Calculated properties

## Si(100)-(2×1):Br with Br–Si–Si–Br dimers, surface Si atom (bonded to 3 Si, and to C of the adsorbate; 2.0 Å below the adsorbate-free surface's top heavy atom) beside reacted InMe3 (split into C2H6BrIn (with Br from the slab, with no bond to the surface) and CH3 (on Si)), surface concentration Γ = 0.85 nm⁻²
r2SCAN+rVV10 results
remark: other products may be lower
smallest bonded Si–Si distance: 2.36 Å
length of the longest silicon–silicon bond: 2.41 Å
r(Si_surf–C_ads): 1.87 Å